Ba7CuFe6F34 in C2/m was studied in r²SCAN+U, where its nearest neighbours (Cu–F) equals 1.85 Å, its nearest neighbours (Fe–F) equals 1.91 Å and its nearest neighbours (Ba–F) equals 2.59 Å. Within r²SCAN+U, CuAl2Si2O7F2 in Pnma is found to have a nearest neighbours (Si–O) of 1.63 Å, a nearest neighbours (Al–F) of 1.81 Å and a nearest neighbours (Cu–O) of 1.95 Å. La3Co2In4 in P-6 was studied in r2SCAN meta-GGA, where its nearest neighbours (Co–In) equals 2.79 Å, its nearest neighbours (La–Co) equals 2.98 Å and its nearest neighbours (In–In) equals 3.12 Å. Rb2BaPuO5 in Immm was studied in r²SCAN+U, where its nearest neighbours (Pu–O) equals 2.02 Å, its nearest neighbours (Rb–O) equals 2.82 Å and its nearest neighbours (Ba–O) equals 2.99 Å. RbKNiBr4 in P21/m was studied in r²SCAN+U+rVV10, where its nearest neighbours (Ni–Br) equals 2.39 Å, its nearest neighbours (K–Br) equals 3.31 Å and its nearest neighbours (Rb–Br) equals 3.44 Å. Nb6ZnSn in Cmmm was studied in r2SCAN meta-GGA, where its nearest neighbours (Nb–Zn) equals 2.79 Å, its nearest neighbours (Nb–Nb) equals 2.81 Å and its nearest neighbours (Nb–Sn) equals 2.86 Å. Within r2SCAN meta-GGA, Mg3ZrZn4 in P4/mmm is found to have a nearest neighbours (Mg–Zn) of 2.81 Å and a nearest neighbours (Zr–Zn) of 2.85 Å. Within r²SCAN+rVV10, NbF4 in I4/mmm is found to have a nearest neighbours (Nb–F) of 1.87 Å.